Calculated properties

We ran DFT-r2SCAN on La2Ni2Al (P4/mbm) and found that its quadrupole coupling size (Ni) is 24.4 MHz, its highest NQR line (Ni) is 12.4 MHz, its field gradient Vzz (Al) is 0.97 ×10²¹ V/m², its field gradient's asymmetry (Al) is 0.00, its quadrupole coupling size (Al) is 3.44 MHz and its highest NQR line (Al) is 1.03 MHz.
We ran r²SCAN+rVV10 on C$_7$H$_9$LiO$_9$S (P-1) and found that its volume is 9.4 Å³ per atom.
We ran r²SCAN+rVV10 on K2TlUTe4 (P2/m) and found that its volume is 36.8 Å³ per atom.
We ran DFT-r2SCAN on La6AuZn (I4/mmm) and found that its plasma frequency is 3.00 eV, its rms Fermi velocity is 3.71 ×10⁵ m/s, its resistivity times mean free path is 21.8 ×10⁻¹⁶ Ω m², its lowest plasma frequency is 1.01 eV, its highest plasma frequency is 3.60 eV and its resistivity times mean free path along best axis is 15.3 ×10⁻¹⁶ Ω m².